compound; symmetry; method; remark; direct absorption onset at α = 1 μm⁻¹ [eV]; calculated absorption onset relative to the band gap [eV]; direct absorption onset at α = 10 μm⁻¹ [eV]; absorption coefficient at 589 nm from direct transitions [per μm]; ideal solar cell efficiency for a 0.5 μm thick absorber with direct absorption only [%]
C₂₄H₂₈LiN₈S₄Sm; I4̄; r2SCAN+rVV10 shifted to the HSE06 gap; 4f levels left out; 3.58; 0.24; 3.95; 0.00; 1.1
Li₃Dy₂ErS₆; C2/m; r2SCAN shifted to the HSE06 gap; 4f levels left out; 3.90; 1.03; 3.96; 0.00; 0.1
Tl2GaAlS4; I-4; r2SCAN+rVV10 shifted to the HSE06 gap; -; 3.23; 0.38; 3.65; 0.00; 2.2
tetragonal calcium titanium trioxide; -; r2SCAN shifted to the HSE06 gap; -; 3.99; 0.15; 4.18; 0.00; 0.0